## C$_{14}$H$_{10}$N$_{6}$S$_{4}$Zn (P2$_{1}$2$_{1}$2), N vacancy ($\mathrm{V_{N}}$), site 4c at 0.11 0.05 0.4, in equilibrium with the phases into which the crystal would decompose
r2SCAN+rVV10 with HSE06 band edges results
remark: further charges may be stable
formation energy with the Fermi level at midgap: 2.23 eV

## NiAs-type CrSe (P63/mmc)
DFT-r2SCAN results
Cr–Se nearest-neighbor distance: 2.68 Å

## CuGa$_{0.625}$Al$_{0.375}$Se$_{2}$ (I$\bar{4}$2d), random-alloy phase
DFT-HSE06 results
computed band gap E$_{g}$: 1.6 eV

## zinc-blende GaAs (F-43m), O on As's site next to Zn on Ga's site
DFT-HSE06 results
remark: shallow levels aren't counted
stable charge state for all Fermi levels in the gap: 0 e

## BaPr2ZnO5 (I4/mcm), (112) surface, ending in half a plane of Zn2O2 over O, from the bulk band edges
DFT-r2SCAN results
remark: 4f levels left out
electron affinity (EA): 1.5 eV

## Pt$_{5}$InP (P4/mmm), manganese dissolved at low concentration
DFT-r2SCAN results
remark: it replaces In; with a chemical potential of -2.02 eV for the replaced atom
solution energy E$_{sol}$ (elemental solute reference): -2.32 eV

## Al2Ge2O7 (C2/c), Dy on Al's site, in the growth that favours it most
r2SCAN with HSE06 band edges results
remark: further charges may be stable
formation energy with the Fermi level at midgap: 1.95 eV

## wurtzite AlN (P63mc), Li on Al's site next to interstitial H
DFT-r2SCAN results
binding energy of the complex (($\mathrm{Li_{Al}}$-$\mathrm{H_{i}}$)$^{1+}$ from $\mathrm{Li_{Al}}^{0}$ + $\mathrm{H_{i}}^{1+}$, > 0 is attractive): 1.43 eV
binding energy of the complex (($\mathrm{Li_{Al}}$-$\mathrm{H_{i}}$)$^{0}$ from $\mathrm{Li_{Al}}^{1-}$ + $\mathrm{H_{i}}^{1+}$, > 0 is attractive): 1.97 eV
binding energy of the complex (($\mathrm{Li_{Al}}$-$\mathrm{H_{i}}$)$^{1-}$ from $\mathrm{Li_{Al}}^{2-}$ + $\mathrm{H_{i}}^{1+}$, > 0 is attractive): 2.73 eV
binding energy of the complex (($\mathrm{Li_{Al}}$-$\mathrm{H_{i}}$)$^{3-}$ from $\mathrm{Li_{Al}}^{2-}$ + $\mathrm{H_{i}}^{1-}$, > 0 is attractive): -0.85 eV

## anatase titania, $\mathrm{As_{i}}$ migration, q = +5
RPA+ on HSE06's orbitals results
remark: this method missed its lab check
E$_{m}$ (3D): 1.84 eV

## CsBC$_{3}$BrF$_{9}$(100) slab (P2$_{1}$3), outermost layer F, subsurface 2 F, F and CF
DFT-r2SCAN results
E$_{SS}$ − E$_{V}$ (filled surface states): 0.29 eV
scalar surface stress ½ Tr f (positive if tensile): 0.1 N/m

## KZr(HPO4)(PO4) (P2/c), self-trapped electron
DFT-r2SCAN results
stabilisation energy of the self-trapped state: 0.86 eV
energy level below the conduction band minimum: 2.12 eV
lattice distortion energy: 1.26 eV
hopping barrier: 0.22 eV

## ordered BeSn$_{0.5}$Ge$_{0.5}$P$_{2}$(110) slab (I$\bar{4}$), outermost layer P, subsurface BeGe and, on the other side, outermost layer P, subsurface BeSn
DFT-r2SCAN results
mean surface energy γ: 1.04 J m⁻²
bulk CBM minus lowest unoccupied surface-state energy: 0.56 eV
mean tensile surface stress τ (in-plane average): 0.5 N/m

## TaFeRu$_{2}$(100) slab (Fm$\bar{3}$m), outermost layer TaFe, subsurface 2 Ru and, on the other side, outermost layer 2 Ru, subsurface TaFe
DFT-r2SCAN results
mean surface energy γ: 3.18 J m⁻²
mean tensile surface stress τ (in-plane average): 3.1 N/m

## La$_{3}$SbS$_{6}$ (Cmc2$_{1}$), antisite Sb on the S sublattice ($\mathrm{Sb_{S}}$), site 8b at 0.16 0.24 0.78
DD-RSH-CAM results
remark: further charges may be stable
(1+/3+) thermodynamic transition level above the valence band edge: 0.65 eV
(1+/3+) thermodynamic transition level below the conduction band edge: 1.53 eV
(1-/1+) thermodynamic transition level above the valence band edge: 1.27 eV
(1-/1+) thermodynamic transition level below the conduction band edge: 0.92 eV

## MgAl$_{2}$SiN$_{4}$ (I$\bar{4}$2m), substitutional B impurity at the Si site ($\mathrm{B_{Si}}$)
r2SCAN with HSE06 band edges results
remark: further charges may be stable
unpaired-electron count n$_{unp}$ at a net charge of 0: 1
unpaired-electron count n$_{unp}$ at a net charge of -1: 0.00

## LaSb$_{3}$O$_{9}$(001) slab (Cmcm), outermost layer a half layer of LaO, subsurface O
DFT-r2SCAN results
E$_{SS}$ − E$_{V}$ (filled surface states): 0.25 eV
bulk CBM minus lowest unoccupied surface-state energy: 0.22 eV
scalar surface stress ½ Tr f (positive if tensile): -0.1 N/m

## Ba$_{7}$Zr(BO$_{3}$)$_{6}$ (R$\bar{3}$), B vacancy ($\mathrm{V_{B}}$)
DFT-HSE06 results
(1+/2+) thermodynamic transition level above the valence band edge: 0.37 eV
(1+/2+) thermodynamic transition level below the conduction band edge: 5.37 eV
(0/1+) thermodynamic transition level above the valence band edge: 1.40 eV
(0/1+) thermodynamic transition level below the conduction band edge: 4.34 eV
(1-/0) thermodynamic transition level above the valence band edge: 2.23 eV
(1-/0) thermodynamic transition level below the conduction band edge: 3.51 eV

## thortveitite-type magnesium diphosphate, substitutional Sc impurity at the Mg site ($\mathrm{Sc_{Mg}}$)
r2SCAN with HSE06 band edges results
emission linewidth at 300 K for hole capture by the 0 charge state: 0.79 eV

## Fe$_{5}$B$_{6}$(010) slab (Cmmm), outermost layer Fe, subsurface B and B
DFT-r2SCAN results
mean surface energy γ: 2.30 J m⁻²
mean tensile surface stress τ (in-plane average): 1.9 N/m

## zircon (ZrSiO$_{4}$), H–H complex ($\mathrm{H_{i}}$–$\mathrm{H_{i}}$)
DFT-HSE06 results
metastable (2-/1-) thermodynamic transition level above the valence band edge: 5.05 eV
metastable (2-/1-) thermodynamic transition level below the conduction band edge: 1.40 eV

## strontium zinc niobate(11$\bar{2}$1) slab (P$\bar{3}$m1), outermost layer O (out of NbO$_{2}$), subsurface NbO (out of NbO$_{2}$) and SrO, from the bulk band edges
DFT-HSE06 results
ionization potential: 7.1 eV

## zinc-blende GaP (F-43m), S on P's site next to interstitial H
DFT-HSE06 results
binding energy of the complex (($\mathrm{S_{P}}$-$\mathrm{H_{i}}$)$^{2+}$ from $\mathrm{S_{P}}^{1+}$ + $\mathrm{H_{i}}^{1+}$, > 0 is attractive): -0.46 eV
binding energy of the complex (($\mathrm{S_{P}}$-$\mathrm{H_{i}}$)$^{0}$ from $\mathrm{S_{P}}^{1+}$ + $\mathrm{H_{i}}^{1-}$, > 0 is attractive): 0.88 eV

## wurtzite beryllia, H–B complex ($\mathrm{H_{i}}$–$\mathrm{B_{Be}}$)
DFT-HSE06 results
binding energy of the complex (Fermi energy at the valence band edge, > 0 is attractive): -0.68 eV
binding energy of the complex (Fermi energy at mid-gap, > 0 is attractive): -0.12 eV
binding energy of the complex (neutral pair from neutral constituents, > 0 is attractive): 4.64 eV

## molybdenum sulfoselenide(0001) slab (P$\bar{3}$m1), outermost layer Se, subsurface Mo, from the bulk band edges
DFT-HSE06 results
ionization potential: 5.0 eV